Calculations on Oᵢ in h-boron nitride (P6₃/mmc) with DD-RSH-CAM (remark: a lower state may be missing; this method missed its lab check) yield a transition level above valence band (0/-1) of 3.32 eV, a transition level below conduction band (0/-1) of 3.41 eV, a transition level above valence band (-1/-2) of 3.68 eV and a transition level below conduction band (-1/-2) of 3.05 eV.

With CCSD(T)//ωB97X-D3(BJ), we obtain for dissociative electron ionisation of an isolated MnBr(CO)₂ molecule into MnBr(CO)⁺, neutral CO and 2 outgoing electrons (remark: not checked against measurements) a thermochemical threshold energy at 0 K of 7.58 eV.

Calculations on the second transition state in the aqueous cleavage of the Zn-O bond of Zn(OH)(H2O)2-OSn(OH)3 (a cluster model of an oxide of In, Ga, Zn or Sn, such as IGZO or ITO) by HF (3 further explicit waters, etchant at 1 mol/L, a path on which the metal first binds the new group; at this point: Zn-O breaks) with B3LYP-D4/C-PCM yield a Zn-O distance (bond to the leaving group) of 2.891 Å and a magnitude of the imaginary frequency of 68 cm-1.

Calculations on the reaction Zr* + F* + SiCl4(g) → ZrCl* + SiFCl3(g) at a top Zr atom (originally bonded to 6 F) on (1̄11)-oriented β-ZrF₄ surface (1.80 nm^2 surface supercell) with RPBE//r²SCAN+rVV10 (remark: not checked against measurements) yield a reaction energy of the ligand's uptake of -0.11 eV.